DFT results

crystal; symmetry; theory; result
1T-Te2Zr; -; r2SCAN+rVV10; "mean phonon frequency 114 cm-1; Debye temperature of the mean phonon frequency 218 K; widest phonon gap 0 cm-1; zero point energy 21.2 meV/atom; isochoric specific heat at 298 K 0.210 J/(g K)"
CuMg2O8P2; P-1; DFT-r2SCAN; "vibrational free energy (50 K) 91 meV/atom; vibrational free energy (100 K) 90 meV/atom; vibrational free energy (200 K) 84 meV/atom; vibrational free energy (298 K) 72 meV/atom; vibrational free energy (600 K) 3 meV/atom; vibrational free energy (1000 K) -140 meV/atom"